* monoclinic HgZn2Te3 (Cc): r²SCAN+rVV10 isochoric specific heat at 298 K 0.203 J/(g K)
* Sr3(BO3)As (P63/mmc), holes: r²SCAN+SOC Seebeck coefficient at 900 K (doping 1e+18 per cm³) 765 μV/K, Seebeck coefficient at 900 K (doping 1e+19 per cm³) 567 μV/K, Seebeck coefficient at 900 K (doping 1e+20 per cm³) 368 μV/K, Seebeck coefficient at 900 K (doping 1e+21 per cm³) 168 μV/K
* half-Heusler TiIrSb (F-43m): r2SCAN meta-GGA (remark: signs depend on the cell's orientation) second-harmonic coefficient (d14) -16.8 pm/V
* tetragonal AgInS2: r2SCAN meta-GGA rms displacement at 298 K (Ag, c) 0.191 Å, rms displacement at 298 K (Ag, perpendicular to c) 0.183 Å, rms displacement at 298 K (In, c) 0.119 Å, rms displacement at 298 K (In, perpendicular to c) 0.124 Å, rms displacement at 298 K (S, c) 0.134 Å, rms displacement at 298 K (S, perpendicular to c) 0.126 Å